Simulation summary

Formula; Case; Theory; Remark; CQ(¹⁷O) [MHz]; N↑ − N↓ in the atom's Voronoi cell [electrons]
baddeleyite-type HfO2; cadmium at the hafnium position, charge -1, spin 1/2, about C1 symmetry, nucleus: O with 3 Hf at 2.13 to 2.20 Å and 1 Cd at 2.35 Å, 2.67 Å from the atom with the most spin; r2SCAN on HSE06 geometries; this charge is never the stable one; -0.89; 0.034